Calculated properties

crystal; symmetry; functional; log moment slope with log volume; hydrostatic bulk modulus [GPa]
Ta3MnS6; P6_322; DFT (r2SCAN); 0.27; 74.5